Bi₆Ga₅In (space group P3m1) / PBEsol / C44: 14.23 GPa / Poisson's ratio (Hill): 0.326 / longitudinal wave speed cL in a polycrystal: 2.910 km/s / polycrystalline shear wave velocity: 1.479 km/s / θD from the mean sound velocity: 154.1 K
Mo₃V₂Nb₄ (space group P-3m1) / MACE-MPA-0 (machine-learned potential) / C44: 84.97 GPa / Poisson's ratio (Hill): 0.392 / longitudinal wave speed cL in a polycrystal: 5.745 km/s / polycrystalline shear wave velocity: 2.419 km/s / θD from the mean sound velocity: 320.7 K
CdIn2PbO6 (space group R-3) / PET-MAD-S 1.6 (machine-learned potential) / C44: 39.58 GPa / Poisson's ratio (Hill): 0.321 / longitudinal wave speed cL in a polycrystal: 5.106 km/s / polycrystalline shear wave velocity: 2.621 km/s / θD from the mean sound velocity: 360.2 K
MgHgSn2As4 (space group I-4) / MACE-MPA-0 (machine-learned potential) / C44: 16.58 GPa / Poisson's ratio (Hill): 0.372 / longitudinal wave speed cL in a polycrystal: 3.425 km/s / polycrystalline shear wave velocity: 1.546 km/s / θD from the mean sound velocity: 168.8 K
KHI2 (space group I4/mcm) / PET-OMat-S (machine-learned potential) / C44: 3.35 GPa / Poisson's ratio (Hill): 0.280 / longitudinal wave speed cL in a polycrystal: 2.150 km/s / polycrystalline shear wave velocity: 1.188 km/s / θD from the mean sound velocity: 118.2 K
AgCuAl2Te4 (space group I-42m) / PET-OMAD-S (machine-learned potential) / C44: 24.25 GPa / Poisson's ratio (Hill): 0.345 / longitudinal wave speed cL in a polycrystal: 3.768 km/s / polycrystalline shear wave velocity: 1.833 km/s / θD from the mean sound velocity: 200.8 K
Zn₂HgMgTe₄ (space group I-4) / PET-OMat-S (machine-learned potential) / C44: 23.34 GPa / Poisson's ratio (Hill): 0.302 / longitudinal wave speed cL in a polycrystal: 3.292 km/s / polycrystalline shear wave velocity: 1.752 km/s / θD from the mean sound velocity: 182.8 K
TaCoGe (space group P63mc) / SevenNet-l3i5 (machine-learned potential) / C44: 75.71 GPa / Poisson's ratio (Hill): 0.338 / longitudinal wave speed cL in a polycrystal: 4.874 km/s / polycrystalline shear wave velocity: 2.411 km/s / θD from the mean sound velocity: 329.8 K
TlPbNaBr₆ (space group P312) / SevenNet-l3i5+D3(BJ) (machine-learned potential) / C44: 6.62 GPa / Poisson's ratio (Hill): 0.366 / longitudinal wave speed cL in a polycrystal: 2.396 km/s / polycrystalline shear wave velocity: 1.102 km/s / θD from the mean sound velocity: 115.4 K
Cu₂MgPd₃ (space group P-3m1) / EAM (force field) (remark: doubtful: it relaxed to a cell whose proportions differ from the given one's by over 8%) / C44: 21.71 GPa / Poisson's ratio (Hill): 0.386 / longitudinal wave speed cL in a polycrystal: 4.391 km/s / polycrystalline shear wave velocity: 1.893 km/s / θD from the mean sound velocity: 258.5 K
PdBaTe₂ (space group I-4m2) / SevenNet-l3i5 (machine-learned potential) / C44: 11.34 GPa / Poisson's ratio (Hill): 0.393 / longitudinal wave speed cL in a polycrystal: 3.168 km/s / polycrystalline shear wave velocity: 1.331 km/s / θD from the mean sound velocity: 141.7 K
LiHf4InC2 (space group P-6m2) / SevenNet-0 (machine-learned potential) / C44: 20.45 GPa / Poisson's ratio (Hill): 0.335 / longitudinal wave speed cL in a polycrystal: 3.824 km/s / polycrystalline shear wave velocity: 1.906 km/s / θD from the mean sound velocity: 241.6 K
LiK₂OCl (space group P4/mmm) / PET-MAD-S 1.6 (machine-learned potential) / C44: 13.21 GPa / Poisson's ratio (Hill): 0.251 / longitudinal wave speed cL in a polycrystal: 5.133 km/s / polycrystalline shear wave velocity: 2.959 km/s / θD from the mean sound velocity: 353.8 K
L12 Zn₃Ti / PBEsol / C44: 87.34 GPa / Poisson's ratio (Hill): 0.309 / longitudinal wave speed cL in a polycrystal: 5.117 km/s / polycrystalline shear wave velocity: 2.688 km/s / θD from the mean sound velocity: 369.3 K
AlPSiS (space group P3m1) / PET-OMat-S+D3(BJ) (machine-learned potential) / C44: 15.04 GPa / Poisson's ratio (Hill): 0.223
ordered Ba₂Si₀.₅Ge₀.₅ (space group R-3m) / PBEsol / C44: 14.58 GPa / Poisson's ratio (Hill): 0.300 / longitudinal wave speed cL in a polycrystal: 2.888 km/s / polycrystalline shear wave velocity: 1.542 km/s / θD from the mean sound velocity: 149.8 K